PdTaNbSe6 [Cm, no. 8], (001) plane strained biaxially by +1.5% by DFT (LDA) → density of states within about 0.2 eV of the Fermi level 0.166 states/eV per atom
TaSiC2 [P3m1, no. 156] by DFT-PBE → density of states within about 0.2 eV of the Fermi level 0.282 states/eV per atom
SiGe [P-6m2, no. 187] by DFT-PBE → computed smallest direct gap 0.517 eV
TaAl [P4/mmm, no. 123], at the lattice parameters of VAl by DFT-PBE → mean distance to the nearest neighbour 2.668 Å, mean distance from the Ta site to its 12 nearest neighbours 2.726 Å
ScBiSe2Te [R3m, no. 160] by PBE+D3(BJ) → density 6.611 g/cm³, mean distance to the nearest neighbour 2.823 Å, lattice constant a 4.028 Å, lattice constant c 28.93 Å, mean distance from the Bi site to its 6 nearest neighbours 3.063 Å
InGaS2 [R3m], +2% biaxial strain in the (0001) plane by MACE-MPA-0+D3(BJ) (machine-learned potential) → energy relative to the unstrained cell 6.103 meV/atom, mean in-plane stress, positive in tension 1.920 GPa
Ba2TiRuO6 [P4/mmm, no. 123], (001) plane strained biaxially by -3% by DFT-PBEsol → net moment 0.0 μB per atom
MgO [Fm-3m], +1% uniaxial strain along [111] by HSE06@PBE → computed band gap 6.4 eV [experiment: unstrained MgO (Fm-3m): band gap 7.7 eV (approximate)]
HfZrS4, freestanding sheet, in-plane uniaxial ε = +1%, ⊥ shortest lattice translation by PBE+SOC → electron affinity 5.2 eV
Ga4Te2SeS [Cm, no. 8] by PET-OMAD-S+D3(BJ) (machine-learned potential) → energy of formation -0.4 eV per atom
tungstia [Pm-3m, no. 221], (111) plane strained biaxially by +1.6% by DFT-PBEsol → energy relative to the unstrained cell 6.107 meV/atom, mean in-plane stress, positive in tension 4.751 GPa
Mn2Pt2GaBi [R3m, no. 160], ferromagnetic order by DFT-PBE → lattice constant a 4.311 Å, lattice constant c 22.24 Å, density 10.84 g/cm³, mean distance to the nearest neighbour 2.597 Å
yttrium orthotantalate [I-4m2, no. 119], (001) plane strained biaxially by +2.4% by DFT-PBEsol → computed band gap 2.4 eV [experiment: YTaO4 (phase not stated): optical gap 5.1 eV (undoped, absorption and luminescence spectra)]
Ga [Cmce], -4.5% biaxial strain in the (001) plane, other dimensions held by PET-OMAD-S (machine-learned potential) → lowest optical phonon at the zone centre (negative if imaginary) 93.78 cm⁻¹
La2ScGaO6 [P4/mmm, no. 123] by DFT-PBE → volume 13 Å³ per atom
disilver chromate [Cmcm, no. 63], at the lattice parameters of Na2CrO4 by DFT-PBEsol → hole mass (harmonic mean over directions) 1.220 m_e